With DD-PBE0, we obtain for a-In-Ga-Zn-O (In:Ga:Zn = 1:1:4) containing an H_i defect (EF at CBM, ½H2 as reference state, 156-atom structure no. 2) (remark: a learned potential made the glass; not checked against measurements; includes a lasting rearrangement of the glass) a formation energy of the charge -1 defect at its most stable site as an OH group with two electrons trapped alongside of -0.05 eV.
Calculations on oxygen vacancy in amorphous In–Ga–Zn–O (In:Ga:Zn = 2:1:1) (EF at CBM, ½O2 as reference state, 171-atom structure no. 5) with HISS (remark: a learned potential made the glass; not checked against measurements) yield a ΔEf of the most stable configuration among the sites, q = 0 of 2.11 eV.
With DD-PBE0, we obtain for interstitial H in amorphous In-Ga-O with an In/Ga atomic ratio of 1/1 (EF at CBM, ½H2 as reference state, 180-atom structure no. 6) (remark: a learned potential made the glass; not checked against measurements; includes a lasting rearrangement of the glass) a formation energy of the charge -1 defect at its most stable site as an OH group with two electrons trapped alongside of -0.01 eV.
With hybrid DFT (HSE06), we obtain for oxygen vacancy (V_O) in amorphous gallium zinc oxide with Ga:Zn = 2:1 (EF at CBM, ½O2 as reference state, 168-atom structure no. 6) (remark: a learned potential made the glass; not checked against measurements; corrected for the glass's own relaxation) a ΔEf of the most stable configuration among the sites, q = 0 of 2.55 eV.
Calculations on interstitial H in amorphous InGaZnO4 (cooled at 3 K/ps) (168-atom sample no. 4, Fermi level at the conduction band minimum, against ½H2) with DD-PBE0 (remark: a learned potential made the glass; not checked against measurements) yield a ΔEf of the most stable configuration among the sites, q = +1 of -0.53 eV, a formation energy at the most stable site in charge state -1 (hydride only at charge -1) of 0.52 eV and a formation energy of the charge -1 defect at its most stable site as an OH group with two electrons trapped alongside of 0.19 eV.
Calculations on oxygen vacancy in amorphous In–Ga–Zn–O (In:Ga:Zn = 2:3:1) (EF at CBM, ½O2 as reference state, 174-atom structure no. 2) with HSE06 (relaxed in HSE06) (remark: a learned potential made the glass; not checked against measurements) yield a ΔEf of the most stable configuration among the sites, q = +2 of 1.84 eV and a ΔEf of the most stable configuration among the sites, q = 0 of 2.25 eV.
With DFT (r2SCAN), we obtain for a-In-Ga-Zn-O (In:Ga:Zn = 4:1:1) containing an H_i defect (EF at CBM, ½H2 as reference state, 174-atom structure no. 6) (remark: a learned potential made the glass; not checked against measurements) a ΔEf of the most stable configuration among the sites, q = +1 of -1.76 eV and a formation energy at the most stable site in charge state -1 (hydride only at charge -1) of 1.03 eV.
With HISS, we obtain for an O vacancy in amorphous In-Zn oxide (In:Zn = 2:1) (168-atom sample no. 6, Fermi level at the conduction band minimum, against ½O2) (remark: a learned potential made the glass; not checked against measurements) a ΔEf of the most stable configuration among the sites, q = +2 of 2.66 eV and a ΔEf of the most stable configuration among the sites, q = 0 of 2.77 eV.
With HSE06 (relaxed in HSE06), we obtain for interstitial H in amorphous Ga-Zn-O with an Ga/Zn atomic ratio of 1/2 (EF at CBM, ½H2 as reference state, 156-atom structure no. 3) (remark: a learned potential made the glass; not checked against measurements; includes a lasting rearrangement of the glass) a formation energy of the charge -1 defect at its most stable site as an OH group with two electrons trapped alongside of 0.22 eV.
Calculations on oxygen vacancy in amorphous In–Ga–Zn–O (In:Ga:Zn = 1:1:2) (sample-averaged, Fermi level at the conduction band minimum (n-type limit), ½O2 reference) with HSE06 (relaxed in HSE06) (remark: a learned potential made the glass; not checked against measurements) yield a ΔEf of the most stable configuration among the sites, q = +2 of 2.47 eV and a ΔEf of the most stable configuration among the sites, q = 0 of 2.45 eV.
With HISS, we obtain for an O vacancy in amorphous In-Ga-Zn oxide (In:Ga:Zn = 5:1:6) (162-atom sample no. 1, Fermi level at the conduction band minimum, against ½O2) (remark: a learned potential made the glass; not checked against measurements) a ΔEf of the most stable configuration among the sites, q = +2 of 2.25 eV and a ΔEf of the most stable configuration among the sites, q = 0 of 2.88 eV.
With HISS, we obtain for interstitial H in amorphous In-Zn-O with an In/Zn atomic ratio of 1/2 (EF at CBM, ½H2 as reference state, 156-atom structure no. 6) (remark: a learned potential made the glass; not checked against measurements; includes a lasting rearrangement of the glass) a formation energy of the charge -1 defect at its most stable site as an OH group with two electrons trapped alongside of 0.72 eV.